Simulation summary

CuNiTe₃ (Cmc2₁) / r2SCAN meta-GGA / calculated band gap 0.0 eV
MgRuAl (I4mm) / r2SCAN meta-GGA / unscreened plasma energy of free electrons 4.46 eV / least unscreened plasma energy over polarisations 4.22 eV / lowest plasmon 17.37 eV / interband onset 0.46 eV / sunlight absorbed by an opaque piece 52 % / daylight through a 10 nm film 33 %
Cu₂MgMn₄(PO₄)₆ (P1) / HSE06 hybrid DFT / sizes of the largest moments within atomic spheres (Mn) 3.29 μB / sizes of the largest moments within atomic spheres (Cu) 0.79 μB
C21H16Cl2O (P-1) / r²SCAN+rVV10 / field gradient Vzz (O) -17.1 ×10²¹ V/m² / field gradient's asymmetry (O) 0.06 / quadrupole coupling size (O) 10.6 MHz / highest NQR line (O) 3.16 MHz
Sr2Pd3CuGe4 (P-4m2) / r2SCAN meta-GGA / plasma frequency 4.87 eV / rms Fermi velocity 6.39 ×10⁵ m/s / resistivity times mean free path 13.9 ×10⁻¹⁶ Ω m² / lowest plasma frequency 3.23 eV / highest plasma frequency 5.51 eV / resistivity times mean free path along best axis 10.6 ×10⁻¹⁶ Ω m²
Pd₅AgAs₂ (Immm) / r2SCAN meta-GGA / reflectance (450 nm) 46 % / reflectance (550 nm) 57 % / reflectance (633 nm) 63 % / reflectance (650 nm) 63 %
RbGdCuTe₃ (Cmcm) / r²SCAN+rVV10 / plasma frequency 1.86 eV / rms Fermi velocity 2.52 ×10⁵ m/s / resistivity times mean free path 41.2 ×10⁻¹⁶ Ω m² / lowest plasma frequency 0.96 eV / highest plasma frequency 2.58 eV / resistivity times mean free path along best axis 22.1 ×10⁻¹⁶ Ω m²
Rh₂TaSi (Cmcm) / r2SCAN meta-GGA / resistivity times mean free path along worst axis 22.7 ×10⁻¹⁶ Ω m²
Na₂Ni₃(PO₄)₂(OH)₂ (C2/m) / r²SCAN+U / largest spin moment within a sphere 1.69 μB
CsRbNpCl₆ (P3̄1c) / r²SCAN+U / other spins edge below the valence band top 0.51 eV / other spins edge above the conduction band bottom 0.65 eV
CaNiAsH₂ (P6₃/mmc) / r2SCAN meta-GGA / permittivity at 633 nm (ε1) 3.5 / permittivity at 633 nm (ε2) 8.3
NbGeSb (P4/nmm) / r2SCAN meta-GGA / interband ε2 (0.5 eV) 12 / interband ε2 (0.75 eV) 15 / interband ε2 (1 eV) 18 / interband ε2 (1.25 eV) 12 / interband ε2 (1.5 eV) 12 / interband ε2 (2 eV) 17